First-principles data

PBEsol predicts that the (110) surface of Ta5Mo4Co (P4/mmm) (6.8 Å film) has a magnetization M of 0.04 μB/atom.

HSE06 gives a (010) thin film of FeCo2B (approximately 10 Å thick, with Pd on the outermost Co sites) a magnetization M of 1.24 μB/atom.

PBEsol predicts that the (100) face of UCoAs2 (P4/nmm, tetragonal) (slab thickness = 3.9 Å) has a magnetization M of 0.22 μB/atom.

PBEsol predicts that V4Pd4AgAu3 (C2, monoclinic) (remark: doubtful) has a magnetization M of 0.01 μB/atom.

HSE06 gives the (100) face of SrFe2NAs (Cmcm, orthorhombic) (slab thickness = 5.8 Å) a magnetization M of 1.16 μB/atom.

HSE06 gives the (11-20) face of Ru2CoNi2Al3 (R3m, rhombohedral) (slab thickness = 4.1 Å) a magnetization M of 0.52 μB/atom.

PBEsol predicts that CrIr2Rh (I4/mmm, tetragonal) has a magnetization M of 0.23 μB/atom.

HSE06 predicts that the (010) face of BaSr2RhO5 (Immm, orthorhombic) (slab thickness = 5.9 Å) has a magnetization M of 0.11 μB/atom.

r2SCAN predicts that the (100) face of La3Mn2N5 (Immm, orthorhombic) (slab thickness = 7.2 Å) (remark: not the ground state) has a magnetization M of 0.61 μB/atom.

r2SCAN gives the (110) face of FeCo2Pt (P4mm, tetragonal) (slab thickness = 7.4 Å) a magnetization M of 1.80 μB/atom.

PBEsol gives the (100) surface of DyFe4Si2 (P42/mnm) (3.5 Å film) a magnetization M of 1.58 μB/atom.

r2SCAN gives the (110) face of Co2Pt2NiAl (P4mm, tetragonal) (slab thickness = 7.6 Å) (remark: doubtful) a magnetization M of 0.78 μB/atom.

PBEsol gives NbMnRuIr (F-43m, cubic) a magnetization M of 1.19 μB/atom.

r2SCAN+rVV10 gives the (001) face of NaMoF6 (Fm-3m, cubic) (slab thickness = 12.6 Å) a magnetization M of 0.12 μB/atom.

r2SCAN predicts that the (111) face of Y2FeGa6 (Fm-3m, cubic) (slab thickness = 9.9 Å) has a magnetization M of 0.29 μB/atom.

HSE06 gives the (110) face of Co5Si (P4/mmm, tetragonal) (slab thickness = 3.6 Å) (remark: doubtful: the cells may be in different spin or electronic states, so their differences needn't come from the stated change) a magnetization M of 1.52 μB/atom.

r2SCAN+D3(BJ)-ATM gives the (010) surface of Rb2TiF5 (Immm) (9.5 Å film) a magnetization M of 0.12 μB/atom.

r2SCAN gives V2OF4 (C2/c, monoclinic) a magnetization M of 0.57 μB/atom.

PBEsol gives the (110) surface of MnBiO4 (I41/amd) (7.7 Å film) a magnetization M of 0.33 μB/atom.

HSE06 predicts that the (001) face of Cu4MnSe4 (I-42m, tetragonal) (slab thickness = 5.6 Å) has a magnetization M of 0.33 μB/atom.

HSE06 gives LaCr2SiGeC (P4mm, tetragonal) a magnetization M of 0.62 μB/atom.

r2SCAN gives a (001) film of MoCoGe (about 14 Å thick (on the ordered crystal's own axes), with Zr for the outermost Mo) (remark: doubtful: the cells may be in different spin or electronic states, so their differences needn't come from the stated change) a magnetization M of 0.31 μB/atom.

HSE06 predicts that the (110) surface of Cs2LiFeCl6 (Fm-3m) (7.1 Å film) (remark: not the ground state) has a magnetization M of 0.50 μB/atom.

r2SCAN+rVV10 gives the (100) face of Co2PtNi (I4/mmm, tetragonal) (slab thickness = 7.2 Å) a magnetization M of 1.34 μB/atom.